A neutral As vacancy in In2AlP2As (P3m1) (24-atom cell, from the pure elements) was studied in GGA-PBE (remark: doubtful), where its formation energy equals 2.00 eV.